MoO3-II in P21/m, sheet, 2 layers; vdW-DF-C09; electron effective mass: 0.66 m_e
Li4TaNb3O12 in R3; PBEsol (remark: doubtful); electron effective mass: 1.28 m_e
PtS4Zr in Imma; rev-vdW-DF2; electron effective mass: 0.40 m_e
PbTiCl6 in R3, sheet, 1 layer; PBE+D3(BJ) (remark: doubtful); electron effective mass: 4.55 m_e